At the PBEsol ΔSCF on r²SCAN+rVV10 geometries level, a surface Ga atom (bonded to 3 N, and to F of the adsorbate; 0.1 Å above the adsorbate-free surface's top heavy atom) beside reacted NF3 (split into N2 (with N from the slab, on Ga) and 3 × F (on Ga)) on clean (10$\bar{1}$0) surface of GaN (coverage 1.01 per nm²) (remark: its lab check passed, but had no case like this; other products may be lower) shows a Ga 2p3/2 binding energy shift relative to the substrate peak of -0.25 eV.

At the r²SCAN on r²SCAN+rVV10 geometries level, intact adsorbed tBuOH on (111) surface of iridium with 25% of its fcc hollows occupied by oxygen in a 2×2 superstructure (coverage 0.98 per nm²) shows a work function with the adsorbate present of 4.61 eV.

At the HSE06 ΔSCF on r²SCAN+rVV10 geometries level, a C atom (in C4F5; bonded to 2 F and C) of reacted hexafluorobutadiene (split into F (on Hf) and C4F5 (on O)) on hydroxylated m-HfO$_2$($\bar{1}$11) termination (per nm²: 2.3 terminal OH, 2.3 μ-OH, 2.3 H$_2$O) (coverage 0.76 per nm²) (remark: not checked against measurements; other products may be lower; less sure, as electrons probably drifted into a level that the hole pulls down) shows a C 1s binding energy shift relative to C bonded to 2 F and C in gas-phase C$_4$F$_6$ of -2.07 eV.

According to HSE06, an O atom (bonded to 1 Zn at 1.98 Å and 2 In at 2.01 to 2.03 Å; 3.0 Å from the defect's centre; 1.0 Å into the amorphous InGaZnO4 from the interface) at an O vacancy (charge 0; 2.2 Å into the amorphous InGaZnO4 from the interface) in a stack of a-SiO$_2$/a-InGaZnO$_4$ stack (remark: one small model of the interface) has a ground-state IAO charge of O of -0.99 e.

According to r²SCAN+rVV10, the band of the symmetric C-H stretch of CH3 bonded to Si (2 modes per cell) at the reacting site after the step SiMe3Cl → SiMe3* + Cl* on clean alpha-Al$_2$O$_3$ (0001) (1.4 nm² cell) (remark: such values missed their lab check in r2SCAN+rVV10; other bonds also changed, which the equation doesn't show; the product may have lower forms) has a harmonic wave number of the lowest-energy mode in the band of 3001 cm⁻¹ and a harmonic wavenumber of the highest mode in the band of 3019 cm⁻¹.

According to LC-ωPBE-D3(BJ)/SMD//B3LYP-D4, Si-Si bond oxidation by H$_2$O$_2$ in water (silicon cluster model SiH(SiH$_3$)$_2$-SiH$_3$) (2 further explicit waters, etchant at 1 mol/L, multistep oxidation) (remark: this method missed its lab check) has a Gibbs free energy of association of the separated reactants into the reactant complex at 25 °C of 27.5 kJ mol⁻¹, a Gibbs free energy change at 25 °C from the separated reactants to transition state 1 (Si-O bond-forming step) of 129.0 kJ mol⁻¹, an intermediate Gibbs free energy w.r.t. reactants at infinite separation (unbroken bond, 25 °C) of 120.0 kJ mol⁻¹, a ΔG‡ of TS2 for Si–O formation with Si–Si cleavage, O–O cleavage and H transfer at 25 °C, measured from the separated reactants of 147.9 kJ mol⁻¹ and a relative Gibbs energy of the post-reaction complex (25 °C, separated reactants as zero) of -446.4 kJ mol⁻¹.

At the rev-vdW-DF2 level, an ordered monolayer of the thiol C2H6S (R-SH → RS* + ½ H2, R = ethyl) on bare Al(111) (3.63 molecules per nm², 1 per cell) (remark: this kind of calculation missed its lab check) shows a monolayer thickness (top atom of the uncoated surface to top atom of the molecules, excluding H) of 3.8 Å.

According to r²SCAN, an O atom (bonded to 2 In and 2 Zn; 3.67 Å from the defect) at interstitial H (charge +1; as a hydroxyl; nearest metals Zn at 2.4 Å, Zn at 2.5 Å, In at 2.6 Å, In at 2.7 Å and In at 2.7 Å) in amorphous oxide of In and Zn in the atomic ratio 1:3 (remark: such values missed their lab check; a learned potential made the glass) has a ¹⁷O quadrupolar coupling constant C_Q of -2.90 MHz and a quadrupolar asymmetry parameter η$_Q$ of 0.79.

At the r²SCAN level, cubic BN (F-43m) doped with O on 3.12% of the N sites (2.7×10²¹ cm⁻³) (periodic array of neutral dopants, at the undoped r2SCAN lattice, no spin-orbit coupling) (remark: the same calculation in HSE06 missed its lab check) shows a theoretical bandgap shift of the undoped host with the same number of added electrons and a uniform compensating background of -0.023 eV, a conductivity effective mass of the undoped host with an equal electron concentration in jellium of 0.441 m_e and an unscreened free-carrier plasma energy of the undoped crystal with as many electrons and a uniform neutralising background of 2.88 eV.

At the r²SCAN+rVV10 level, the etch step PF3(g) → F (on 2 Ga) + PF2 (on 1 Ga and 1 O), with the surface's Ga-O parted (PF3 breaking its P-F bond) on bare β-Ga2O3(010) (1.37 nm² cell) (remark: the surface is metastable, as it has a lower form; charges from the smooth valence density) shows a sum of the Bader charges of the atoms from the gas phase (products adsorbed) of 0.19 e.

According to HSE06, the Te$_{\mathrm{P}}$–V$_{\mathrm{Ga}}$ pair in GaP (charge +1, spin 3/2, about C3v symmetry, nucleus: Ga with 3 P at 2.34 to 2.35 Å and 1 Te at 2.68 Å, 4.58 Å from the atom with the most spin, mean of 3 alike) (remark: the ground state is unsure; the isotropic part lacks core polarization) has a ⁶⁹Ga principal hyperfine coupling constant (smallest in magnitude) of 1.24 MHz, a middle principal value of A(⁶⁹Ga) by magnitude of 1.33 MHz and a largest-magnitude principal value of the ⁶⁹Ga hyperfine tensor of 8.87 MHz.

According to r²SCAN+rVV10, a 6-atom Zn cluster on TiN(111) terminated by a complete F layer at the positions of the next N layer (lowest form found, unreacted with the surface) (remark: this method missed its lab check; a larger cell may hold a lower, longer shape; an idealized termination) has an average adatom–adatom binding energy per atom of the cluster, isolated-adatom reference (positive = attractive) of 0.35 eV, a single-atom removal energy, referenced to an isolated adatom on the surface of 0.43 eV, a formation energy per atom with respect to bulk metal of 1.22 eV, an E$_{bind}$ per atom, free-atom reference (positive = stable) of 0.47 eV, an energy to split into supported clusters of 4 and 2 atoms of 0.67 eV and an energy to split into supported clusters of 3 and 3 atoms of 1.06 eV.

At the r²SCAN+rVV10//rev-vdW-DF2 level, the reaction SiF2I* → SiF2* + I* on Co/Si-terminated CoSi2(110) (remark: the same calculation in rev-vdW-DF2 missed its lab check) shows an E$_a$ from the adsorbed reactant of 0.02 eV.

At the r²SCAN ΔSCF level, Be on Si's site next to Mg on Si's site in 4H-SiC (P63mc) (4H polytype, charge -2, on the Si site with 4 C at 1.88 to 1.89 Å, atom: C with 1 Be at 1.77 Å, 2 Si at 1.84 to 1.85 Å and 1 Mg at 2.18 Å, 1.8 Å from the defect) (remark: such values missed their lab check; the ground state's spin is unsure) shows an initial-state C 1s binding-energy shift with respect to the corresponding site in the pristine crystal of -0.52 eV.

At the RPBE on rescaled r²SCAN geometries level, a free-standing (100) slab, 3.9 nm thick, of AlPt (P2$_1$3) (32 atomic layers, both faces Al/Pt-terminated and cut 0.92 Å above the next Al/Pt layer, 300 K, current along the more conductive in-plane <100> axis) (remark: not checked against measurements) shows a G$_{ball}$/W (ΔE$_F$ = -0.2 eV) of 16.1 G₀/nm, a G$_{ball}$/W (ΔE$_F$ = -0.1 eV) of 12.3 G₀/nm, a G$_{ball}$/W (ΔE$_F$ = +0.1 eV) of 9.10 G₀/nm and a G$_{ball}$/W (ΔE$_F$ = +0.2 eV) of 9.82 G₀/nm.

At the HSE06 level, the Al$_{\mathrm{Si}}$–P$_{\mathrm{Si}}$ pair in O$_4$SiZr (I4$_1$/amd) (charge +1, spin 1/2, about Cs symmetry, nucleus: O with 1 Si at 1.63 Å and 2 Zr at 2.12 to 2.31 Å, 2.79 Å from the atom with the most spin, mean of 2 alike) shows a ¹⁷O A-tensor eigenvalue of smallest magnitude of 0.23 MHz, a ¹⁷O A-tensor eigenvalue of intermediate magnitude of 0.38 MHz, an oxygen-17 hyperfine interaction tensor eigenvalue farthest from zero of -17.1 MHz and an A$_{iso}$^core(¹⁷O) of 4.61 MHz.

At the r²SCAN level, Ti substituted at the Cu position in non-crystalline Cu$_{50}$Zr$_{50}$ (mean over sites) (remark: not checked against measurements; a learned potential made the glass) shows a site-substitution energy against elemental bulk Ti and Cu of 0.90 eV.

According to binary-encounter-Bethe (BEB) theory on G0W0 levels//ωB97X-D3(BJ), gaseous GeMe3(NEt2) (name: (diethylamino)trimethylgermane) (remark: not checked against measurements) has a k$_{iz}$ (Maxwellian, T$_e$ = 2 eV) of 8e-16 m³/s, a k$_{iz}$ (Maxwellian, T$_e$ = 3 eV) of 6e-15 m³/s, a k$_{iz}$ (Maxwellian, T$_e$ = 5 eV) of 3.8e-14 m³/s and a k$_{iz}$ (Maxwellian, T$_e$ = 10 eV) of 2e-13 m³/s.

At the BEEF-vdW on rev-vdW-DF2 geometries level, an ordered monolayer of the phosphonic acid C12H11O3P (R-PO(OH)2 → RPO3H* + ½ H2, R = biphenyl-4-yl) on bare Ta(110) (remark: not checked against measurements; a small difference, which magnifies errors) shows a differential reaction energy per molecule from 3.72 to 4.35 molecules/nm² (negative = favorable) of -2.5 eV.

At the r²SCAN+rVV10//rev-vdW-DF2 level, the reaction SiHI3* → SiI3* + H* on Mo/Si-terminated tetragonal MoSi2(110) (remark: not checked against measurements) shows an energy change of the surface reaction, each species adsorbed on its own of -0.06 eV.

At the level of a collision-limit estimate on ωB97M-V//PBE0-D3(BJ), the gas-phase reaction Ga(CF3)Cl2 → Ga(CF3)Cl + Cl (remark: not checked against measurements) shows an upper-bound log10 k(p→∞) at 200 °C, with k in s⁻¹ of -27.9, an upper-bound log10 k(p→∞) at 300 °C, with k in s⁻¹ of -20.0 and an upper-bound log10 k(p→∞) at 400 °C, with k in s⁻¹ of -14.4.

At the GGA-PBEsol level, the band of the scissor of NH2 bonded to Si (mixed with the scissor of NH2 bonded to Hf; the lower in wavenumber of 2 such; one mode per cell) at the reacting site before the step N-HfCl(NH2)2* + NH3 → N-Hf(NH2)3* + HCl (earlier: HfCl4 binds at N-H and loses Cl as HCl, then NH3 replaces the grafted group's Cl with NH2, releasing HCl (twice)) on β-Si3N4(0001) with 6.0 NH2 and 6.0 NH per nm² (1.5 nm² cell) (remark: not checked against measurements) shows an I$_{IR}$ per cell (E ⊥ surface) of 20 km/mol.

At the PBE0-D3(BJ)//ωB97X-D3(BJ) level, the gas-phase dissociative ionization e⁻ + In(OH)(Me-amd)2 → In(Me-amd)2⁺ + OH + 2 e⁻ (Me-amd: N,N'-dimethylacetamidinato) (remark: not checked against measurements) shows a thermochemical threshold E$_{th}$(0 K) of 8.59 eV.

According to LDA, polar Pca2₁ ZrO$_2$ with cation-site fractions of 3.12% Ca and 3.12% W (stress-free, one quasi-random Zr30CaWO64 cell, single domain, axis 1 the long one and 3 along the polarization as counted from fluorite) (remark: not checked against measurements) has a piezoelectric charge coefficient (d33) of -3.5 pm/V, a piezoelectric charge coefficient (d31) of -1.5 pm/V, a piezoelectric charge coefficient (d32) of -2.7 pm/V, a piezoelectric charge coefficient (d15) of -2.1 pm/V, a piezoelectric charge coefficient (d24) of 9.3 pm/V and an effective piezoelectric coefficient d33,f of a clamped film along c of -5.00 pm/V.